First-principles data

According to r²SCAN, an O atom (bonded to 2 Ga and 1 Zn; 3.16 Å from the defect) at an O vacancy (charge +2; the missing O was bonded to 1 In, 1 Ga and 2 Zn; nearest metals Ga at 2.4 Å, In at 2.5 Å, Zn at 2.5 Å, Zn at 2.8 Å and Ga at 3.2 Å) in amorphous InGaZnO4 of low density (5.53 g/cm³) (remark: not checked against measurements; a learned potential made the glass; without the cell's charged background, about 0.2 eV higher per unit of positive charge; with the core hole its sign may differ) has an initial-state O 1s core-level binding energy shift relative to the O average in the defect-free film of 0.76 eV and a defect-induced initial-state shift in the O 1s binding energy of the same atom of 0.66 eV.